Simulation summary

DFT-PBEsol predicts that ZrTaNbVC4 (R3m, no. 160) (+3% (0001) biaxial strain, out-of-plane dimension fixed) has a mean nearest-neighbor separation of 2.235 Å, a distance from zirconium to the closest atom in its first coordination shell of 2.314 Å and a longest Zr–X distance (X = first-shell neighbor) of 2.346 Å. PBE+U predicts that CoOsO4 (C2/m, no. 12) has a maximum atom-resolved spin moment of 2.630 μB.